Calculated properties

Formula & Symmetry & Case & Functional & Result \\
\hline
Hf2 Rh1 V1 & P4/mmm & - & DFT (PBEsol) & formation enthalpy -0.42 eV per atom \\
CsPbI3 & P4/mbm & -1.5% biaxial strain in the (001) plane & r2SCAN meta-GGA & theoretical band-gap energy 1.59 eV \\
C5 Si4 Ti1 & R3m & - & GFN1-xTB (tight binding) & theoretical direct band gap 0.933 eV \\
δ′-NbN & P63/mmc & +1.6% uniaxial strain along [1-100] & AM05 & D(E) averaged from about 0.2 eV below to about 0.2 eV above E$_{F}$ 0.306 states/eV per atom; average Fermi velocity 4.161 10⁵ m/s \\
Ge1 Si1 Sn2 & Pmm2 & +3% biaxial strain in the (001) plane & DFT-LDA & theoretical band-gap energy 0.00 eV \\
Ni4 O8 Pb1 Ti1 & F-43m & on the lattice of Ni4TiGeO8 & DFT (PBEsol) & minimum optical phonon frequency ω$_{min}$ at the Γ point (imaginary modes negative) 110.2 cm^-1 \\
Ga4 In3 Sb7 & R3m & - & PET-OMAD-S (machine-learned potential) & volume per atom 31.1 Å³/atom \\
Ge1 Mo1 Si3 Ti3 & Pm & - & DFT (PBE) & volume per atom 15.1 Å³/atom \\